Computed values

When SnGa₂Au₄Sr (space group R3̄m) is calculated with r²SCAN, the bare Drude plasma energy is 5.57 eV, the lowest bare plasma energy over all polarisations is 2.20 eV, the first (lowest) plasmon energy is 11.97 eV, the −ε1/ε2 at 633 nm is 0.58, the solar absorptance αs (opaque) is 28 % and the T_vis of a 10 nm film is 17 %.
When PtTe (space group R-3m) is calculated with r2SCAN+rVV10, the bare Drude plasma energy is 6.24 eV, the lowest bare plasma energy over all polarisations is 5.08 eV, the first (lowest) plasmon energy is 15.12 eV, the −ε1/ε2 at 633 nm is 0.16, the solar absorptance αs (opaque) is 37 % and the T_vis of a 10 nm film is 23 %.
We ran r²SCAN on Ta4GeC2N (space group P-6m2) and found that its bare Drude plasma energy is 5.20 eV, its lowest bare plasma energy over all polarisations is 3.81 eV, its first (lowest) plasmon energy is 22.93 eV, its solar absorptance αs (opaque) is 40 %, its T_vis of a 10 nm film is 21 % and its energy width ΔE of the hyperbolic window is 0.00 eV.
We ran r²SCAN on ReV₂ (space group I4/mmm) and found that its bare Drude plasma energy is 6.01 eV, its lowest bare plasma energy over all polarisations is 5.55 eV, its first (lowest) plasmon energy is 12.55 eV, its solar absorptance αs (opaque) is 38 %, its T_vis of a 10 nm film is 16 % and its energy width ΔE of the hyperbolic window is 0.00 eV.
We ran r²SCAN on Ag₄Mg₄La₅ (space group I4/m) and found that its bare Drude plasma energy is 2.39 eV, its lowest bare plasma energy over all polarisations is 2.24 eV, its first (lowest) plasmon energy is 10.88 eV, its −ε1/ε2 at 633 nm is 0.54, its solar absorptance αs (opaque) is 36 % and its T_vis of a 10 nm film is 30 %.
When Ga₂Pd₅LaCa (space group P4/mmm) is calculated with r²SCAN, the bare Drude plasma energy is 4.25 eV, the lowest bare plasma energy over all polarisations is 3.96 eV, the first (lowest) plasmon energy is 10.95 eV, the solar absorptance αs (opaque) is 42 %, the T_vis of a 10 nm film is 25 % and the energy width ΔE of the hyperbolic window is 0.00 eV.
When GaNi₄Zr₂Sb (space group P3̄m1) is calculated with r²SCAN, the bare Drude plasma energy is 3.57 eV, the lowest bare plasma energy over all polarisations is 1.79 eV, the first (lowest) plasmon energy is 15.72 eV, the solar absorptance αs (opaque) is 50 %, the T_vis of a 10 nm film is 23 % and the energy width ΔE of the hyperbolic window is 0.13 eV.
We ran r²SCAN on Rh₂BaB₂ (space group I4/mmm) and found that its bare Drude plasma energy is 3.16 eV, its lowest bare plasma energy over all polarisations is 2.38 eV, its first (lowest) plasmon energy is 12.09 eV, its solar absorptance αs (opaque) is 58 %, its T_vis of a 10 nm film is 39 % and its energy width ΔE of the hyperbolic window is 0.00 eV.